Calculated properties

tetragonal Y2Au4ZnIn [P4/mmm, no. 123] / r2SCAN / imaginary dielectric function ε_2 (interband only) at 3 eV 5.7 / imaginary dielectric function ε_2 (interband only) at 5 eV 6.9